DFT results

compound; space group; system; functional; remark; result
B2 IrAl; Pm-3m; Pb substituting for Al, 6.25% Pb; rev-vdW-DF2; -; density of states within about 0.4 eV of the Fermi level 0.524 states/eV per atom
ZrTi2PdO; No. 140; neutral Zr_Ti center, 30-atom supercell; vdW-DF-cx; -; density of states within about 0.4 eV of the Fermi level 0.794 states/eV per atom
Zr2MoRh; No. 123; neutral V_Mo center, 32-atom supercell; DFT (PBEsol); -; density of states within about 0.4 eV of the Fermi level 0.884 states/eV per atom
Pb2Si7C; No. 8; -; DFT (PBEsol); -; density of states within about 0.4 eV of the Fermi level 0.178 states/eV per atom
Ca2Zn3Ga4Si; No. 21; -; r2SCAN meta-GGA; -; density of states within about 0.4 eV of the Fermi level 0.231 states/eV per atom
Fe7Al; No. 139; Zn_Al center, 1 of 4 replaced; N12; -; "density of states within about 0.4 eV of the Fermi level 1.031 states/eV per atom; spin polarisation near the Fermi level 6.78 %; net spin moment of the cell 57.43 μB; largest spin moment on one atom 2.216 μB"
Ti2WMoS8; No. 44; neutral V_S center (site 1 of 4), 24-atom supercell; HSE06+D3(BJ); doubtful: the average over energy may be far from the value at the Fermi level itself, and can even change the other way; density of states within about 0.4 eV of the Fermi level 0.208 states/eV per atom
ScHf2ZrN4; No. 10; -; DFT-LDA; -; density of states within about 0.4 eV of the Fermi level 0.289 states/eV per atom
L12 TiPt3; Pm-3m; Zr substituting for Ti, 12.5% Zr; DFT (PBEsol); -; density of states within about 0.4 eV of the Fermi level 0.663 states/eV per atom
SrAu3Ge; C2/m; neutral Au-on-Ge antisite, 30-atom cell; HSE06 hybrid DFT; -; density of states within about 0.4 eV of the Fermi level 0.292 states/eV per atom
FeRhNi6; No. 187; -; DFT (PBEsol); -; "density of states within about 0.4 eV of the Fermi level 1.194 states/eV per atom; spin polarisation near the Fermi level -51.81 %; largest spin moment on one atom 2.941 μB"
MgHfPtPd; F-43m; neutral Hf-on-Pt antisite, 32-atom cell; mBEEF; -; density of states within about 0.4 eV of the Fermi level 0.603 states/eV per atom